Simulation summary

α-FeP4 (P21/c) | B3LYP | calculated band gap: 2.31 eV; vs observed: band gap 0.32 eV (monoclinic, 300 K, thermal gap, twice the resistivity activation energy, resistivity vs temperature)